DFT results

We ran HSEsol on YScInN$_3$ (space group Imm2, #44) and found that its calculated VBM–CBM gap is 2.21 eV.
We ran GGA-PBE on Hf$_3$AlN (space group Cmcm, #63) and found that its calculated VBM–CBM gap is 0.00 eV.
In experiments on bulk RbCl (rock salt, Fm-3m), the band gap is 8.5 eV (mostly low-temperature values). When the (110) facet of RbCl (rubidium chloride) (space group Pm-3m, #221) (16.5 Å film) is calculated with HSE06@PBE, the calculated VBM–CBM gap is 5.57 eV.
When the (100) surface of AgCu2Sn (space group Pmn21) (6.7 Å film) is calculated with GGA-PBEsol, the calculated VBM–CBM gap is 0.00 eV.